{"compound": "W₃Ru₃AlSi₂", "space_group": "No. 189", "method": "PET-OMat-S (machine-learned potential)", "bulk modulus B0 [GPa]": 236}